Computed values

PBEsol run on Na4Au2PAs (Amm2) finished: lowest zone-centre optic mode frequency (negative when imaginary) = 47.54 cm⁻¹